Simulation summary

## α-quartz SiO$_{2}$, Pt$_{\mathrm{Si}}$ center, net spin 1 μB at charge -1 and 0 μB at charge -2, in a metastable form at charge -2
DFT (r2SCAN) results
remark: this method missed its lab check
(−1/−2) charge transition level above the VBM: 4.69 eV
(−1/−2) charge transition level below the CBM: 1.91 eV